DFT results

| crystal | space group | system | theory | remark | result |
|---|---|---|---|---|---|
| intermetallic Nb2MoAl | No. 123 | - | PET-MAD-S 1.6 (machine-learned potential) | - | volume 16.8 A^3/atom |
| Co2ILiO6 | No. 146 | (10-10)-plane biaxial strain: +0.75% | CHGNet 0.3.0 (machine-learned potential) | doubtful: the cells may differ in a second way, such as a distortion that only some of them made, so their differences needn't come from the stated change | strain energy per atom -13.70 meV per atom; mean in-plane stress (negative in compression) -2.234 GPa |